We ran optB88-vdW on Au<sub>3</sub>BiInSn (space group R3, #146) (+1.8% [11-20]/[1-100] shear strain) and found that its density of states within about 0.2 eV of the Fermi level is 0.412 states/eV per atom.

We ran HISS on L12 Rh<sub>3</sub>V (+1.2% [001] uniaxial strain) and found that its density of states within about 0.2 eV of the Fermi level is 0.357 states/eV per atom, its mean Fermi velocity is 6.838 10⁵ m/s, its energy relative to the unstrained cell is 2.047 meV/atom and its uniaxial stress, positive in tension is 4.222 GPa.

We ran GGA-PBEsol on AgCuY<sub>2</sub> (space group P4/mmm, #123) and found that its density of states within about 0.2 eV of the Fermi level is 0.615 states/eV per atom, its mean Fermi velocity is 5.406 10⁵ m/s, its shear modulus (Hill average) is 31.23 GPa, its Young's modulus (Hill average) is 82.55 GPa, its elastic constant C11 is 122.7 GPa and its elastic constant C12 is 46.61 GPa.

We ran SCAN+rVV10 on Au<sub>2</sub>HfZr (space group Pmmm, #47) and found that its density of states within about 0.2 eV of the Fermi level is 0.891 states/eV per atom and its mean Fermi velocity is 5.171 10⁵ m/s.

When C<sub>2</sub>Ge<sub>2</sub>Hf<sub>5</sub>Sn (space group R3m, #160) is calculated with optB88-vdW, the density of states within about 0.2 eV of the Fermi level is 0.507 states/eV per atom.

When Hf2GaSb3 (space group P-4m2) is calculated with rev-vdW-DF2, the density of states within about 0.2 eV of the Fermi level is 0.390 states/eV per atom.

We ran GGA-PBEsol on NbRuMo2 (space group F-43m) and found that its density of states within about 0.2 eV of the Fermi level is 0.973 states/eV per atom, its shear modulus (Hill average) is 101.6 GPa, its Young's modulus (Hill average) is 270.4 GPa, its elastic constant C11 is 412.7 GPa, its elastic constant C12 is 193.5 GPa and its elastic constant C44 is 96.57 GPa.

When HfPTi (space group P-62m, #189) is calculated with BEEF-vdW, the density of states within about 0.2 eV of the Fermi level is 0.942 states/eV per atom.

We ran GGA-PBEsol on C<sub>3</sub>HfNb<sub>2</sub> (space group Immm, #71) (keeping the Nb<sub>2</sub>TiC<sub>3</sub> lattice) and found that its density of states within about 0.2 eV of the Fermi level is 0.290 states/eV per atom, its Drude plasma energy (mean over directions) is 6.376 eV and its resistivity times mean free path, ρλ (mean over directions) is 9.355 10⁻¹⁶ Ω m².

We ran HSE on FeW (space group Cmmm, #65) and found that its density of states within about 0.2 eV of the Fermi level is 0.579 states/eV per atom.

When MgRh<sub>5</sub> (space group R32, #155) is calculated with r2SCAN+D3(BJ), the density of states within about 0.2 eV of the Fermi level is 1.348 states/eV per atom.

When Zr2AlO (space group P63/mmc) is calculated with GGA-PBEsol, the density of states within about 0.2 eV of the Fermi level is 0.652 states/eV per atom, the shear modulus (Hill average) is 78.66 GPa, the Young's modulus (Hill average) is 200.7 GPa, the elastic constant C11 is 235.2 GPa, the elastic constant C12 is 76.34 GPa and the elastic constant C13 is 122.7 GPa.

We ran optB88-vdW on MoNb<sub>2</sub>V (space group Fm-3m, #225) and found that its density of states within about 0.2 eV of the Fermi level is 1.254 states/eV per atom and its mean Fermi velocity is 4.848 10⁵ m/s.

When WC-type ruthenium monoboride ((11-20) in-plane biaxial strain of +3.6%) is calculated with GW (G₀W₀@PBE), the density of states within about 0.2 eV of the Fermi level is 0.274 states/eV per atom and the mean Fermi velocity is 6.700 10⁵ m/s.

We ran GGA-PBEsol on Cu<sub>2</sub>GeS<sub>4</sub> (space group I-42m, #121) and found that its density of states within about 0.2 eV of the Fermi level is 0.771 states/eV per atom.

We ran AM05 on beta1-Cu3Al (space group Fm-3m) and found that its density of states within about 0.2 eV of the Fermi level is 0.265 states/eV per atom and its mean Fermi velocity is 11.87 10⁵ m/s.

When AsScSr (space group P4/nmm, #129) is calculated with DFT-LDA, the density of states within about 0.2 eV of the Fermi level is 0.846 states/eV per atom.

When Ti4C2GeCd (space group P-6m2) is calculated with WC, the density of states within about 0.2 eV of the Fermi level is 0.451 states/eV per atom.

When Al<sub>3</sub>CuNi<sub>2</sub> (space group P-3m1, #164) is calculated with HSE, the density of states within about 0.2 eV of the Fermi level is 0.193 states/eV per atom, the shear modulus (Hill average) is 78.49 GPa, the Young's modulus (Hill average) is 201.5 GPa, the elastic constant C11 is 287.7 GPa, the elastic constant C12 is 100.1 GPa and the elastic constant C13 is 77.27 GPa.

We ran vdW-DF-C09 on HfSe<sub>2</sub>Te<sub>2</sub>Ti (space group Pm, #6) ((100) in-plane biaxial strain of +1%) and found that its density of states within about 0.2 eV of the Fermi level is 0.315 states/eV per atom, its energy relative to the unstrained cell is 1.467 meV/atom and its mean in-plane stress, positive in tension is 1.075 GPa.

When Au<sub>2</sub>SrZr (space group P4/mmm, #123) is calculated with HSE, the density of states within about 0.2 eV of the Fermi level is 0.612 states/eV per atom and the mean Fermi velocity is 4.913 10⁵ m/s.

We ran GGA-PBEsol on BaGa<sub>4</sub>Si<sub>3</sub> (space group P4/mmm, #123) and found that its density of states within about 0.2 eV of the Fermi level is 0.323 states/eV per atom.

We ran r2SCAN+SOC on VPdNi2Ge2 (space group P4mm) (at 10 GPa) and found that its density of states within about 0.2 eV of the Fermi level is 0.807 states/eV per atom.

We ran SCAN on Mo2PtRh (space group Cmmm) and found that its density of states within about 0.2 eV of the Fermi level is 0.606 states/eV per atom and its mean Fermi velocity is 5.277 10⁵ m/s.